{"formula": "In2GaP3", "sg": "Pmm2", "case": "Ge substituting for P (site 4 of 4), 1 in 12", "xc": "r2SCAN meta-GGA", "substitution energy E_sub [eV]": 1.69}
{"formula": "Ca2RhAgN", "sg": "P4/mmm", "case": "Zr substituting for Ca, 1 in 12", "xc": "HSE06 hybrid DFT", "substitution energy E_sub [eV]": -0.13}